First-principles data

- scandium oxyorthosilicate (Sc2SiO5) (P-1, triclinic): DFT-r2SCAN net magnetization 0.0 μB/atom
- BaH(OH) (P4/nmm, tetragonal): DD-r2SCANH with spin-orbit coupling calculated E_gap 5.1 eV
- Zr2TiC3 (Immm, orthorhombic): DFT-r2SCAN bulk elastic modulus 236 GPa
- chalcopyrite MgSnAs2 (I-42d, tetragonal), temperature: 300, doping: 20: a constant relaxation time in r2SCAN with spin-orbit coupling S (p-type, 10²⁰ cm⁻³, 300 K, constant τ) 132 μV K⁻¹
- RbAgHfSe3 (Cmcm, orthorhombic): r2SCAN+rVV10 net magnetization 0.0 μB/atom
- spinel magnesium orthogermanate: HSE06, on the structure from r2SCAN, of the electrons alone, at long wavelengths HSE06 refractive index 1.760, HSE06 birefringence 0.000; vs observed: refractive index = 1.768 (spinel, at 589 nm)
- NiSn(BO3)2 (R-3, rhombohedral): DFT-r2SCAN (remark: the magnetic order is undecided) net magnetization 0.2 μB/atom
- Zn2AlO2N (Cmc2_1, orthorhombic): DFT-r2SCAN formation energy from the elements -1.7 eV atom⁻¹
- Ba5Bi2O2 (Ima2, orthorhombic): DD-RSH-CAM with spin-orbit coupling calculated E_gap 1.2 eV
- CaZn(CO3)2 (R-3, rhombohedral), (10-14) surface: DFT-r2SCAN ionization potential (IP) 6.5 eV
- Li5Fe3Sb2O10 (P1, triclinic): r2SCAN+U, with HSE06's ε∞ frequency of the highest optical mode at the Γ point (LO–TO splitting included) 700 cm^-1, static birefringence 0.774
- ErSCl (Pmmn, orthorhombic): HSE06+D3 formation energy from the elements -2.5 eV atom⁻¹